We ran revTPSS on Ni$_2$CoFeB$_4$ (Pm, monoclinic) (-3.6% uniaxial deformation along [100]) and found that its electronic density of states near the Fermi level (within about 0.2 eV) is 0.388 states/eV per atom.

When 1T-platinum ditelluride (+3% uniaxial deformation along [0001]) is calculated with LDA+SOC, the electronic density of states near the Fermi level (within about 0.2 eV) is 0.470 states/eV per atom and the average v$_F$ is 5.169 10⁵ m/s.

When α-manganese sulfide (under biaxial strain of +2.4% in the (001) plane) is calculated with revPBE (remark: not the ground state), the electronic density of states near the Fermi level (within about 0.2 eV) is 0.440 states/eV per atom, the average v$_F$ is 5.009 10⁵ m/s, the degree of spin polarisation around E$_F$ is 10.51 % and the maximum spin magnetic moment on a single atom is 4.248 μ_B. Experiment gives unstrained MnS (α, Fm-3m) an ordered moment of 5 μB (for Mn, 4.2 K).

When Zn$_2$CuTe$_3$ (P3m1, trigonal) (2 GPa) is calculated with r2SCAN+D3(BJ), the electronic density of states near the Fermi level (within about 0.2 eV) is 0.359 states/eV per atom.

When SnC7 (P-6m2) is calculated with DFT (LDA), the electronic density of states near the Fermi level (within about 0.2 eV) is 0.097 states/eV per atom.

When lead(II) oxide (PbO) (P4$_2$/mmc, tetragonal) is calculated with DFT-PBE (remark: doubtful), the electronic density of states near the Fermi level (within about 0.2 eV) is 0.390 states/eV per atom and the average v$_F$ is 2.540 10⁵ m/s.

We ran DFT (LDA) on nickeline (nickel arsenide) (10 GPa) and found that its electronic density of states near the Fermi level (within about 0.2 eV) is 0.478 states/eV per atom.

We ran AM05 on ordered Mo$_{0.5}$W$_{0.5}$S$_3$ (P4mm, tetragonal) and found that its electronic density of states near the Fermi level (within about 0.2 eV) is 0.251 states/eV per atom.